Simulation summary

Compound  Space group  Case  Theory  Result
(101) Si4V3Zr2 surface  P21/c, no. 14  -  r2SCAN meta-GGA  surface energy 2.48 J/m2
Rb2HgSnTe4  I-42m  (100) surface  r²SCAN+rVV10  surface energy 0.31 J/m2
NbIrSi  P-62m  (11-21) surface  r2SCAN meta-GGA  surface energy 2.12 J/m2
Zr3InS  Cmcm  -  r2SCAN meta-GGA  net moment 0.00 μB/atom
CsRu2S2  I4/mmm  -  r2SCAN meta-GGA  bulk modulus 69 GPa
B8GaNi9  Cmcm, no. 63  -  r2SCAN meta-GGA  computed band gap 0.00 eV
(100) B2Ni5 surface  C2/c, no. 15  spin-restricted  DFT (PBEsol)  work function 4.30 eV
(11-20) Cu3IrMg2 surface  R-3m, no. 166  -  DFT (PBEsol)  surface energy 1.69 J/m2